Simulation summary

Formula, System, Functional, Remark, Rice-Wang change in the work of separation per solute atom (negative if embrittling) (solute at its most stable site on either fracture surface) [eV], Change in the work of separation per area (solute at its most stable site on either fracture surface) [J/m²]
Nb at the Σ11 (332)[1-10] symmetric tilt grain boundary in bcc Mo, one solute atom per 0.93 nm², r²SCAN, only its sign was checked against measurements, 0.03, 0.01